When Ba$_3$MgZn$_2$B$_3$O$_9$F$_3$ (R3) is calculated with DFT (PBE), the hole effective mass m$_h$* harmonically averaged over directions is 2.155 mₑ and the E$_{mix}$ (ref. BaZnBO$_3$F and BaMgBO$_3$F, both P$\bar{6}$) is -1.643 meV per atom.
We ran MS2 on Ga$_2$CO (P3m1) and found that its density of states N(E) averaged over approximately E$_F$ ± 0.4 eV is 0.094 states/eV per atom.
When a CaMgSi(010) slab (Pnma) (8.8 Å slab) is calculated with DFT (LDA) (remark: doubtful: it includes the strain energy of another functional's geometry), the surface formation energy is 1.11 J m⁻².
We ran DFT (LDA) on Si replacing B in InAl$_2$BSb$_4$ (R3m) (1/4 substitution) and found that its density of states N(E) averaged over approximately E$_F$ ± 0.4 eV is 0.116 states/eV per atom.